Relaxed structures from a DFT study of Bi on Ge's site at the perfect screw dislocation in Ge (Fd-3m)

They can include metastable forms and reference structures, such as a clean host or a free molecule. Learned potentials proposed many of the starting structures, and made any amorphous part.

The defect in the dipole's cell (BiGe575, charge +1), relaxed in r2SCAN:
576
Lattice="21.2816 -19.7002 2.0054 20.7081 19.7002 -2.014 0 0 16.0607" pbc="T T T"
Ge 30.16 10.251 -1.004
Ge 27.83 9.478 -0.774
Ge 13.871 6.905 -0.658
Ge 13.88 9.363 -0.724
Ge 25.52 6.194 -0.561
Ge 16.195 10.206 -0.583
Ge 23.175 10.285 -0.567
Ge 25.487 13.587 -0.607
Ge 18.555 6.141 -0.488
Ge 20.869 6.984 -0.478
Ge 20.858 9.443 -0.522
Ge 16.19 12.666 -0.549
Ge 23.166 12.746 -0.514
Ge 18.504 13.506 -0.472
Ge 18.587 3.684 -0.342
Ge 18.478 15.963 -0.336
Ge 20.784 16.816 -0.314
Ge 20.719 19.271 -0.058
Ge 14.188 -0.469 0.049
Ge 16.443 0.392 -0.032
Ge 40.813 0.399 0.002
Ge 5.84 0.468 0.084
Ge 30.068 0.55 0.288
Ge 25.753 -3.66 0.411
Ge 14.109 -2.933 0.374
Ge 5.72 2.917 0.371
Ge 36.071 3.621 0.398
Ge 33.756 2.755 0.523
Ge 28.071 -2.814 0.557
Ge 8.052 3.668 0.628
Ge 11.819 -6.293 0.748
Ge 11.832 -3.874 0.668
Ge 8.052 6.147 0.731
Ge 30.467 -6.97 0.872
Ge 31.345 6.969 0.878
Ge 31.345 9.43 0.949
Ge 10.372 9.42 1.007
Ge 9.467 -6.988 1.084
Ge 10.365 6.953 1.091
Ge 32.781 -6.167 1.23
Ge 28.993 6.277 1.215
Ge 12.706 10.194 1.235
Ge 32.777 -3.688 1.333
Ge 28.985 3.858 1.293
Ge 26.673 10.288 1.286
Ge 26.673 12.756 1.348
Ge 7.063 -2.777 1.438
Ge 12.754 2.801 1.405
Ge 15.053 6.11 1.399
Ge 17.365 9.402 1.442
Ge 24.348 9.471 1.423
Ge 15.016 13.482 1.446
Ge 22.041 6.169 1.538
Ge 17.373 6.944 1.493
Ge 24.356 7.012 1.457
Ge 19.681 10.243 1.485
Ge 19.67 12.701 1.53
Ge 21.983 13.543 1.519
Ge 4.75 -3.645 1.562
Ge 35.109 -2.94 1.588
Ge 26.706 2.921 1.588
Ge 15.071 3.65 1.552
Ge 10.754 -0.566 1.673
Ge 19.761 2.862 1.702
Ge 22.067 3.71 1.677
Ge 21.95 16 1.663
Ge 34.983 -0.492 1.877
Ge 26.633 0.458 1.912
Ge 17.537 -0.441 2.034
Ge 24.374 -0.395 1.994
Ge 2.297 0.421 1.981
Ge 12.97 0.373 1.964
Ge 19.841 0.408 1.982
Ge 37.302 0.37 1.984
Ge 6.976 -0.343 2.115
Ge 20.041 -16.846 2.271
Ge 22.347 -15.993 2.295
Ge 22.236 -3.692 2.302
Ge 17.586 -2.895 2.271
Ge 24.542 -2.84 2.347
Ge 22.326 -13.533 2.428
Ge 19.953 -6.993 2.436
Ge 22.267 -6.15 2.445
Ge 15.282 -3.749 2.382
Ge 37.252 2.818 2.354
Ge 4.549 3.734 2.386
Ge 17.649 -12.768 2.471
Ge 24.638 -12.687 2.51
Ge 17.639 -10.306 2.524
Ge 24.642 -10.226 2.541
Ge 19.956 -9.455 2.46
Ge 15.291 -6.207 2.52
Ge 15.329 -13.611 2.567
Ge 26.961 -6.92 2.62
Ge 10.622 -2.891 2.614
Ge 12.967 -9.495 2.729
Ge 26.959 -9.378 2.685
Ge 12.98 -7.045 2.741
Ge 29.312 -3.651 2.694
Ge 32.543 3.637 2.659
Ge 29.299 -6.124 2.815
Ge 9.203 3.006 2.763
Ge 32.538 6.106 2.803
Ge 30.097 0.594 2.929
Ge 9.104 0.597 3.048
Ge 30.169 10.266 3.017
Ge 33.985 -7.053 3.235
Ge 8.296 -6.131 3.163
Ge 30.193 3.003 3.214
Ge 11.553 6.115 3.17
Ge 8.314 -3.656 3.283
Ge 11.554 3.644 3.316
Ge 27.842 7.019 3.287
Ge 13.869 9.4 3.299
Ge 27.84 9.478 3.273
Ge 31.623 -2.891 3.362
Ge 13.875 6.935 3.365
Ge 16.193 10.215 3.433
Ge 23.171 10.276 3.447
Ge 25.483 13.574 3.396
Ge 18.547 6.132 3.525
Ge 25.521 6.201 3.462
Ge 20.863 6.977 3.533
Ge 20.854 9.435 3.49
Ge 16.183 12.673 3.467
Ge 23.165 12.736 3.497
Ge 18.497 13.514 3.546
Ge 36.283 -3.76 3.591
Ge 3.546 -2.844 3.632
Ge 16.263 2.822 3.618
Ge 25.54 3.744 3.59
Ge 38.59 -2.917 3.694
Ge 23.236 2.896 3.708
Ge 18.576 3.673 3.669
Ge 18.471 15.973 3.685
Ge 20.777 16.821 3.708
Ge 38.534 -0.461 3.934
Ge 27.969 -0.341 3.864
Ge 3.382 -0.4 3.984
Ge 21.005 -0.414 4.021
Ge 16.307 0.377 3.989
Ge 23.288 0.443 3.99
Ge 33.966 0.368 4.013
Ge 40.836 0.39 3.987
Ge 20.695 19.274 3.988
Ge 13.988 -0.486 4.099
Ge 5.638 0.454 4.066
Ge 23.533 -16.83 4.262
Ge 18.86 -16.039 4.314
Ge 18.756 -3.705 4.293
Ge 21.069 -2.869 4.276
Ge 31.749 -0.568 4.303
Ge 21.141 -12.733 4.442
Ge 21.154 -10.269 4.441
Ge 18.771 -6.158 4.417
Ge 25.745 -3.635 4.421
Ge 14.108 -2.934 4.387
Ge 5.718 2.917 4.389
Ge 36.063 3.638 4.427
Ge 18.826 -13.578 4.452
Ge 25.816 -13.507 4.515
Ge 16.443 -9.485 4.53
Ge 23.467 -9.405 4.529
Ge 16.465 -7.023 4.515
Ge 23.461 -6.944 4.475
Ge 28.062 -2.775 4.541
Ge 14.158 -12.791 4.622
Ge 25.782 -6.102 4.579
Ge 11.776 -3.686 4.644
Ge 33.744 2.796 4.571
Ge 28.137 -12.688 4.694
Ge 14.137 -10.335 4.684
Ge 28.155 -10.231 4.697
Ge 11.775 -6.165 4.748
Ge 7.995 3.858 4.685
Ge 8.008 6.278 4.763
Ge 30.473 -6.984 4.891
Ge 31.353 6.95 4.881
Ge 30.477 -9.444 4.962
Ge 10.373 9.429 5.027
Ge 31.348 9.416 4.961
Ge 9.462 -6.968 5.11
Ge 10.362 6.969 5.1
Ge 32.826 -6.297 5.229
Ge 29.039 6.149 5.243
Ge 32.831 -3.879 5.306
Ge 29.042 3.671 5.348
Ge 12.7 10.213 5.283
Ge 26.656 10.313 5.299
Ge 7.074 -2.819 5.42
Ge 15.052 6.093 5.412
Ge 24.342 9.471 5.44
Ge 26.656 12.768 5.367
Ge 12.765 2.762 5.452
Ge 17.371 6.938 5.509
Ge 24.347 7.012 5.474
Ge 17.365 9.399 5.456
Ge 19.683 10.241 5.498
Ge 19.674 12.701 5.54
Ge 15.018 13.483 5.472
Ge 21.99 13.547 5.53
Ge 4.757 -3.666 5.564
Ge 35.11 -2.946 5.601
Ge 26.709 2.923 5.604
Ge 15.08 3.626 5.57
Ge 22.033 6.173 5.552
Ge 9.072 0.549 5.688
Ge 19.753 2.862 5.713
Ge 22.059 3.715 5.689
Ge 21.962 16.006 5.674
Ge 35.18 -0.485 5.925
Ge 26.834 0.476 5.892
Ge 6.858 -0.391 5.979
Ge 17.533 -0.449 6.002
Ge 24.514 -0.383 6.002
Ge 19.817 0.407 5.97
Ge 37.438 0.359 6.006
Ge 12.853 0.327 6.128
Ge 2.29 0.424 6.056
Ge 20.045 -16.857 6.279
Ge 22.363 -16.036 6.291
Ge 19.852 -9.375 6.312
Ge 22.248 -3.676 6.322
Ge 17.582 -2.903 6.283
Ge 22.355 -13.581 6.403
Ge 19.947 -6.931 6.438
Ge 15.278 -3.754 6.401
Ge 24.564 -2.829 6.373
Ge 37.26 2.798 6.361
Ge 4.546 3.73 6.4
Ge 17.65 -12.767 6.483
Ge 24.657 -12.702 6.528
Ge 17.589 -10.305 6.528
Ge 24.684 -10.241 6.52
Ge 15.291 -6.212 6.526
Ge 22.284 -6.138 6.455
Ge 15.329 -13.6 6.595
Ge 26.96 -6.944 6.626
Ge 9.205 2.873 6.63
Ge 12.968 -9.495 6.718
Ge 27 -9.412 6.681
Ge 12.971 -7.035 6.705
Ge 29.274 -3.656 6.678
Ge 32.507 3.638 6.709
Ge 29.283 -6.127 6.822
Ge 10.625 -3.02 6.778
Ge 32.518 6.112 6.829
Ge 31.719 -0.613 6.944
Ge 30.167 10.251 7.026
Ge 10.725 -0.612 7.063
Ge 8.275 -6.127 7.189
Ge 31.626 -3.023 7.229
Ge 11.533 6.109 7.179
Ge 33.979 -7.03 7.302
Ge 8.275 -3.658 7.332
Ge 11.514 3.636 7.299
Ge 27.833 7.028 7.25
Ge 13.876 9.363 7.307
Ge 27.834 9.478 7.256
Ge 30.197 2.878 7.378
Ge 13.87 6.905 7.372
Ge 16.192 10.206 7.448
Ge 25.487 13.586 7.424
Ge 18.554 6.14 7.543
Ge 25.52 6.195 7.469
Ge 20.857 9.443 7.508
Ge 23.175 10.285 7.464
Ge 16.189 12.666 7.482
Ge 23.166 12.746 7.516
Ge 36.279 -3.76 7.605
Ge 3.568 -2.848 7.637
Ge 16.281 2.83 7.644
Ge 25.535 3.738 7.609
Ge 20.869 6.984 7.553
Ge 18.504 13.505 7.559
Ge 38.584 -2.915 7.721
Ge 23.227 2.895 7.714
Ge 18.587 3.683 7.689
Ge 18.478 15.963 7.696
Ge 20.783 16.816 7.718
Ge 33.848 0.32 7.877
Ge 38.53 -0.463 8.005
Ge 3.523 -0.401 8.008
Ge 20.98 -0.416 8.01
Ge 27.856 -0.377 8.027
Ge 16.446 0.385 7.998
Ge 23.282 0.439 7.956
Ge 40.813 0.394 8.034
Ge 20.719 19.27 7.976
Ge 14.189 -0.471 8.08
Ge 5.84 0.466 8.115
Ge 23.522 -16.819 8.302
Ge 18.856 -16.061 8.327
Ge 18.753 -3.714 8.315
Ge 21.061 -2.87 8.29
Ge 30.073 0.555 8.319
Ge 25.766 -3.638 8.442
Ge 14.112 -2.935 8.404
Ge 5.72 2.915 8.405
Ge 36.068 3.617 8.432
Ge 18.791 -13.609 8.473
Ge 25.825 -13.512 8.546
Ge 21.155 -12.96 8.458
Bi 21.148 -10.261 8.507
Ge 16.451 -7.02 8.535
Ge 23.479 -6.897 8.501
Ge 18.764 -6.175 8.454
Ge 14.143 -12.776 8.645
Ge 16.455 -9.477 8.569
Ge 23.691 -9.336 8.555
Ge 25.805 -6.094 8.596
Ge 28.083 -2.802 8.589
Ge 33.753 2.754 8.555
Ge 14.132 -10.308 8.706
Ge 11.834 -3.875 8.698
Ge 8.051 3.668 8.66
Ge 28.135 -12.666 8.764
Ge 28.141 -10.212 8.757
Ge 11.821 -6.294 8.777
Ge 8.053 6.147 8.765
Ge 30.468 -6.968 8.902
Ge 31.346 6.97 8.909
Ge 30.475 -9.436 8.983
Ge 10.368 9.421 9.043
Ge 31.351 9.431 8.982
Ge 9.469 -6.988 9.114
Ge 10.366 6.953 9.123
Ge 28.993 6.278 9.245
Ge 32.782 -6.166 9.26
Ge 28.985 3.859 9.324
Ge 12.703 10.195 9.267
Ge 26.675 10.287 9.316
Ge 32.778 -3.687 9.363
Ge 12.754 2.8 9.435
Ge 15.052 6.109 9.429
Ge 26.673 12.755 9.378
Ge 7.064 -2.778 9.469
Ge 17.372 6.943 9.523
Ge 24.356 7.012 9.487
Ge 17.364 9.402 9.472
Ge 24.348 9.471 9.453
Ge 19.68 10.243 9.515
Ge 15.016 13.484 9.477
Ge 21.983 13.543 9.549
Ge 4.75 -3.646 9.594
Ge 35.111 -2.939 9.619
Ge 26.706 2.923 9.619
Ge 15.072 3.648 9.581
Ge 22.041 6.169 9.568
Ge 19.669 12.701 9.56
Ge 10.754 -0.567 9.704
Ge 19.761 2.86 9.732
Ge 22.067 3.71 9.708
Ge 21.95 15.999 9.694
Ge 34.984 -0.491 9.908
Ge 26.634 0.459 9.943
Ge 24.375 -0.392 10.026
Ge 2.296 0.42 10.022
Ge 12.97 0.372 9.994
Ge 19.841 0.407 10.013
Ge 37.302 0.37 10.015
Ge 17.539 -0.446 10.067
Ge 6.975 -0.343 10.146
Ge 20.038 -16.852 10.308
Ge 22.355 -16.024 10.34
Ge 22.237 -3.688 10.335
Ge 17.589 -2.902 10.31
Ge 15.283 -3.749 10.414
Ge 24.545 -2.838 10.38
Ge 37.252 2.818 10.387
Ge 4.549 3.733 10.419
Ge 22.345 -13.569 10.503
Ge 17.647 -12.777 10.519
Ge 24.652 -12.695 10.539
Ge 19.941 -6.942 10.489
Ge 22.276 -6.147 10.492
Ge 15.323 -13.613 10.6
Ge 17.582 -10.314 10.58
Ge 24.689 -10.233 10.62
Ge 15.291 -6.206 10.558
Ge 10.623 -2.892 10.644
Ge 19.851 -9.381 10.704
Ge 26.995 -9.374 10.734
Ge 26.968 -6.914 10.658
Ge 29.317 -3.647 10.726
Ge 32.543 3.638 10.692
Ge 12.975 -9.495 10.768
Ge 12.981 -7.045 10.773
Ge 29.306 -6.121 10.848
Ge 9.203 3.006 10.795
Ge 32.538 6.106 10.835
Ge 30.098 0.595 10.961
Ge 30.169 10.266 11.048
Ge 9.104 0.596 11.078
Ge 8.296 -6.132 11.193
Ge 30.193 3.004 11.246
Ge 11.553 6.115 11.202
Ge 33.985 -7.052 11.266
Ge 8.314 -3.657 11.313
Ge 11.555 3.644 11.346
Ge 27.842 7.019 11.317
Ge 13.868 9.4 11.33
Ge 27.84 9.478 11.303
Ge 31.626 -2.889 11.393
Ge 13.875 6.935 11.395
Ge 25.484 13.572 11.426
Ge 25.521 6.202 11.493
Ge 20.854 9.435 11.519
Ge 16.193 10.215 11.464
Ge 23.171 10.276 11.476
Ge 16.183 12.673 11.497
Ge 23.165 12.735 11.527
Ge 36.283 -3.759 11.622
Ge 16.263 2.822 11.648
Ge 25.54 3.745 11.621
Ge 18.547 6.132 11.555
Ge 20.863 6.976 11.564
Ge 18.497 13.515 11.576
Ge 38.591 -2.915 11.725
Ge 3.547 -2.847 11.664
Ge 23.235 2.897 11.739
Ge 18.576 3.673 11.699
Ge 18.471 15.974 11.715
Ge 20.777 16.822 11.738
Ge 27.969 -0.34 11.895
Ge 38.535 -0.457 11.966
Ge 3.384 -0.405 12.02
Ge 16.307 0.377 12.02
Ge 23.288 0.443 12.022
Ge 33.967 0.371 12.044
Ge 40.837 0.396 12.02
Ge 20.695 19.276 12.018
Ge 13.988 -0.486 12.13
Ge 21.005 -0.414 12.053
Ge 5.638 0.454 12.097
Ge 23.532 -16.832 12.319
Ge 18.757 -3.705 12.343
Ge 21.069 -2.869 12.312
Ge 31.751 -0.566 12.335
Ge 18.859 -16.038 12.35
Ge 14.108 -2.934 12.419
Ge 5.717 2.918 12.423
Ge 18.826 -13.578 12.501
Ge 21.141 -12.731 12.49
Ge 23.461 -6.944 12.523
Ge 18.772 -6.157 12.493
Ge 25.746 -3.635 12.455
Ge 36.064 3.642 12.46
Ge 25.815 -13.509 12.557
Ge 21.154 -10.269 12.578
Ge 16.443 -9.483 12.607
Ge 23.468 -9.405 12.576
Ge 16.465 -7.022 12.553
Ge 25.782 -6.102 12.615
Ge 28.063 -2.774 12.572
Ge 33.745 2.798 12.603
Ge 14.157 -12.789 12.659
Ge 28.137 -12.689 12.728
Ge 14.137 -10.334 12.733
Ge 11.776 -3.686 12.675
Ge 7.995 3.857 12.717
Ge 28.154 -10.232 12.755
Ge 11.776 -6.165 12.78
Ge 8.007 6.277 12.797
Ge 30.474 -6.984 12.926
Ge 31.351 6.95 12.913
Ge 30.477 -9.445 13.003
Ge 31.343 9.416 12.995
Ge 9.462 -6.968 13.141
Ge 10.361 6.968 13.132
Ge 10.375 9.428 13.062
Ge 32.828 -6.295 13.26
Ge 32.834 -3.876 13.338
Ge 29.037 6.149 13.274
Ge 12.701 10.213 13.315
Ge 26.655 10.313 13.329
Ge 7.074 -2.82 13.45
Ge 29.041 3.67 13.379
Ge 15.052 6.093 13.441
Ge 26.656 12.768 13.398
Ge 12.765 2.762 13.482
Ge 17.372 6.938 13.539
Ge 24.346 7.012 13.504
Ge 17.366 9.399 13.485
Ge 24.341 9.471 13.47
Ge 19.684 10.241 13.528
Ge 15.019 13.485 13.502
Ge 4.758 -3.669 13.594
Ge 35.113 -2.94 13.632
Ge 26.708 2.922 13.635
Ge 15.08 3.627 13.6
Ge 22.033 6.173 13.582
Ge 19.674 12.701 13.57
Ge 21.991 13.547 13.56
Ge 9.073 0.549 13.719
Ge 19.753 2.863 13.743
Ge 22.058 3.716 13.719
Ge 21.962 16.006 13.703
Ge 26.833 0.474 13.924
Ge 35.186 -0.477 13.956
Ge 6.859 -0.391 14.009
Ge 17.532 -0.444 14.035
Ge 24.514 -0.386 14.034
Ge 19.817 0.408 14.001
Ge 37.444 0.373 14.037
Ge 2.289 0.429 14.086
Ge 12.853 0.328 14.159
Ge 20.047 -16.85 14.316
Ge 22.354 -16.003 14.338
Ge 17.578 -2.895 14.322
Ge 15.277 -3.754 14.434
Ge 22.248 -3.682 14.355
Ge 24.561 -2.832 14.406
Ge 37.276 2.817 14.39
Ge 4.543 3.737 14.431
Ge 22.332 -13.542 14.48
Ge 17.651 -12.757 14.53
Ge 19.959 -6.986 14.494
Ge 22.275 -6.141 14.503
Ge 15.333 -13.598 14.629
Ge 24.645 -12.693 14.557
Ge 17.642 -10.297 14.581
Ge 24.641 -10.235 14.595
Ge 19.959 -9.446 14.557
Ge 15.291 -6.212 14.564
Ge 26.967 -9.415 14.726
Ge 12.971 -7.034 14.737
Ge 26.956 -6.949 14.662
Ge 29.273 -3.659 14.709
Ge 9.206 2.872 14.661
Ge 32.505 3.637 14.74
Ge 12.961 -9.494 14.757
Ge 10.624 -3.02 14.808
Ge 29.279 -6.13 14.854
Ge 32.518 6.111 14.86
Ge 31.719 -0.614 14.975
Ge 10.725 -0.612 15.093
Ge 8.275 -6.127 15.219
Ge 11.533 6.109 15.209
Ge 33.98 -7.03 15.334
Ge 31.625 -3.024 15.26
Ge 11.515 3.636 15.329
Ge 27.831 7.028 15.281
Ge 8.275 -3.658 15.362
Ge 30.195 2.875 15.408
Ge 36.28 -3.759 15.635
Ge 25.534 3.738 15.639
Ge 3.568 -2.849 15.665
Ge 16.28 2.835 15.675
Ge 23.227 2.895 15.744
Ge 38.584 -2.913 15.751
Ge 33.849 0.321 15.907
Ge 38.531 -0.46 16.034
Ge 3.525 -0.402 16.033
Ge 20.98 -0.416 16.04
Ge 23.281 0.438 15.986
Ge 27.851 -0.387 16.058
Ge 23.519 -16.812 16.332
Ge 18.753 -3.717 16.345
Ge 21.06 -2.869 16.32
Ge 18.872 -16.026 16.358
Ge 18.839 -13.568 16.503
Ge 21.152 -12.724 16.492
Ge 21.148 -10.265 16.538
Ge 23.455 -6.958 16.53
Ge 18.774 -6.177 16.485
Ge 25.815 -13.505 16.576
Ge 16.462 -9.486 16.6
Ge 23.463 -9.417 16.581
Ge 16.461 -7.026 16.566
Ge 25.775 -6.122 16.625
Ge 14.142 -12.776 16.675
Ge 14.136 -10.307 16.737
Ge 28.127 -12.666 16.794
Ge 28.133 -10.212 16.787
Ge 30.469 -9.437 17.013
